Simulation summary

Compound  System  Theory  Remark  Binding energy of the occupied level numbered 17 from the HOMO, degenerate sets counted once [eV]  Binding energy of the occupied level numbered 18 from the HOMO, degenerate sets counted once [eV]  Binding energy of the occupied level numbered 19 from the HOMO, degenerate sets counted once [eV]  Binding energy of the occupied level numbered 20 from the HOMO, degenerate sets counted once [eV]  Binding energy of the occupied level numbered 21 from the HOMO, degenerate sets counted once [eV]  Binding energy of the occupied level numbered 22 from the HOMO, degenerate sets counted once [eV]
gaseous BCl2(Me-amd)  name: dichloro(N,N'-dimethylacetamidinato)borane  G0W0@ωB97X-D3(BJ)//ωB97X-D3(BJ)  not checked against measurements  21.9  23.9  24.2  24.8  24.8  27.5